Within HISS, a neutral Pb-on-Te antisite in Pb4SSe2Te (Cmmm) (32-atom cell) is found to have a theoretical energy separation between the highest filled and lowest empty states of 0.000 eV, a total spin magnetic moment of the cell of 2 μ_B and a highest spin moment of any atom of 0.601 μ_B.

monoclinic SnSi6 (C2/m) was studied in DFT (PBEsol), where its theoretical energy separation between the highest filled and lowest empty states equals 0.000 eV.

Within rev-vdW-DF2, Fe substituting for Mn in CdMnBr4 (R-3m) (1 in 4) is found to have a theoretical energy separation between the highest filled and lowest empty states of 0.000 eV.

A neutral Si-on-Se antisite (4-fold site) in ZrTiSi2Se2 (P4mm) (24-atom cell) was studied in DFT (LDA), where its theoretical energy separation between the highest filled and lowest empty states equals 0.000 eV.

Within hybrid DFT (HSE06), a neutral selenium antisite on the gallium site (next to 1 Ga, 1 S and 2 Se) in a sheet of ordered GaSe0.5S0.5 (supercell of 32 atoms) is found to have a theoretical energy separation between the highest filled and lowest empty states of 1.083 eV, a total spin magnetic moment of the cell of 1 μ_B and a highest spin moment of any atom of 0.403 μ_B.

A neutral As vacancy (site 3 of 3) in Ga7P2As3Sb2 (P1) (28-atom cell) was studied in hybrid DFT (HSE06), where its theoretical energy separation between the highest filled and lowest empty states equals 0.000 eV.

Within SCAN, a germanium-for-arsenic substitution (site 4 of 7) in trigonal ordered In0.75Al0.25As0.875Sb0.125 (P3m1) (x_Ge = 14.3%) is found to have a theoretical energy separation between the highest filled and lowest empty states of 0.000 eV.

A neutral tellurium vacancy (site 2 of 7) in monoclinic ordered GeSb2S0.5Te3.5 (Cm) (supercell of 42 atoms) was studied in HSE12s, where its theoretical energy separation between the highest filled and lowest empty states equals 0.000 eV.

Within ωB97X, Nb substituting for Ti in BaSrTiSe4 (P21/m) (1 in 4) is found to have a theoretical energy separation between the highest filled and lowest empty states of 6.414 eV, a total spin magnetic moment of the cell of 1 μ_B and a highest spin moment of any atom of 0.697 μ_B.

trigonal ordered Sn0.25Ge0.3125Si0.4375 (P3m1) was studied in DFT (PBEsol), where its theoretical energy separation between the highest filled and lowest empty states equals 0.000 eV.

A chlorine-for-sulfur substitution in tetragonal CuIn2AsS2 (I-4m2) (1 in every 10 substituted) was studied in DFT (r2SCAN), where its theoretical energy separation between the highest filled and lowest empty states equals 0.000 eV.

A tin-for-phosphorus substitution (next to 3 Ga and 1 In) in trigonal ordered In0.5Ga0.5P0.375As0.625 (P3m1) (1 in every 9 substituted) was studied in DFT (r2SCAN), where its theoretical energy separation between the highest filled and lowest empty states equals 0.000 eV.

Within PBE0, O substituting for F (site 1 of 2) in MgMoF6 (C2/m) (1 in 24) is found to have a theoretical energy separation between the highest filled and lowest empty states of 3.091 eV, a total spin magnetic moment of the cell of 7 μ_B and a highest spin moment of any atom of 1.278 μ_B.

hexagonal YZn3P3 (P63/mmc) was studied in PBEsol+U, where its theoretical energy separation between the highest filled and lowest empty states equals 0.251 eV.

Within DFT (r2SCAN), a neutral arsenic antisite on the gallium site (site 2 of 7) in monoclinic Ga7P2As4Sb (Cm) (supercell of 42 atoms) is found to have a theoretical energy separation between the highest filled and lowest empty states of 0.103 eV.

A selenium-for-chlorine substitution (site 1 of 2) in rhombohedral CsK2InCl6 (R3) (1 in every 18 substituted) was studied in mBJ, where its theoretical energy separation between the highest filled and lowest empty states equals 2.736 eV.

An aluminum-for-silicon substitution (site 1 of 2) in tetragonal ordered Sn0.25Si0.25Ge0.5 (P-4m2) (1 in every 8 substituted) was studied in DFT (LDA), where its theoretical energy separation between the highest filled and lowest empty states equals 0.000 eV.

A sodium-for-antimony substitution (6-fold site) in rhombohedral Sb4Te3 (R-3m) (1 in every 16 substituted) was studied in TM, where its theoretical energy separation between the highest filled and lowest empty states equals 0.000 eV.

A neutral Hg-on-Te antisite (next to 3 Cd and 1 Hg) in CdHgSeTe (P3m1) (32-atom cell) was studied in DFT (PBEsol), where its theoretical energy separation between the highest filled and lowest empty states equals 0.000 eV.

Within hybrid DFT (HSE06), a neutral sulfur vacancy (site 1 of 3) in hexagonal ordered W0.25Mo0.75S1.5Te0.5 (P-6m2) (supercell of 36 atoms) (remark: doubtful: the moment doesn't fit the electron count, so bands are partly filled on this k-mesh) is found to have a theoretical energy separation between the highest filled and lowest empty states of 0.000 eV, a total spin magnetic moment of the cell of 0.500 μ_B and a highest spin moment of any atom of 0.211 μ_B.

Within PBEsol+D3, a neutral arsenic vacancy (site 2 of 6) in monoclinic Ga7PAs6 (Cm) (supercell of 28 atoms) is found to have a theoretical energy separation between the highest filled and lowest empty states of 0.000 eV.

Within DFT (PBEsol), a vanadium-for-antimony substitution in rhombohedral SnSb2Te4 (R-3m) (1 in every 8 substituted) is found to have a theoretical energy separation between the highest filled and lowest empty states of 0.000 eV.

A rhodium-for-zinc substitution in ZnTe (1 in every 16 substituted) was studied in evGW0@r2SCAN, where its theoretical energy separation between the highest filled and lowest empty states equals 1.111 eV.

Within hybrid DFT (HSE06), a neutral arsenic vacancy (site 2 of 2) in monoclinic In6PAs2Sb3 (Cm) (supercell of 24 atoms) is found to have a theoretical energy separation between the highest filled and lowest empty states of 0.000 eV.

Within r2SCAN50, a silver-for-vanadium substitution in scheelite-type LuVO4 (1 in every 4 substituted) is found to have a theoretical energy separation between the highest filled and lowest empty states of 5.194 eV.

Within DFT (LDA), a neutral gallium vacancy in tetragonal ordered In0.5Ga0.25Al0.25As (P-4m2) (supercell of 32 atoms) is found to have a theoretical energy separation between the highest filled and lowest empty states of 0.000 eV.

A neutral S vacancy (site 1 of 4) in Cd3Hg3S4Se2 (P3m1) (36-atom cell) was studied in DFT (PBEsol), where its theoretical energy separation between the highest filled and lowest empty states equals 0.224 eV.

A palladium-for-hafnium substitution in cotunnite HfO2 (Pnma) (1 in every 8 substituted) was studied in TASK, where its theoretical energy separation between the highest filled and lowest empty states equals 2.460 eV.

An iridium-for-zinc substitution in chalcopyrite ZnGeAs2 (I-42d) (1 in every 8 substituted) was studied in r2SCAN+rVV10, where its theoretical energy separation between the highest filled and lowest empty states equals 0.000 eV.

Within DFT (r2SCAN), a neutral oxygen vacancy in cubic Ti6Ga2O (Fm-3m) (supercell of 36 atoms) is found to have a theoretical energy separation between the highest filled and lowest empty states of 0.000 eV.

Within hybrid DFT (HSE06), kesterite Cu2ZnGeTe4 is found to have a theoretical energy separation between the highest filled and lowest empty states of 0.694 eV.

Within r2SCAN+D3(BJ)-ATM, a selenium-for-vanadium substitution in orthorhombic InVO4 (1 in every 6 substituted) is found to have a theoretical energy separation between the highest filled and lowest empty states of 0.973 eV.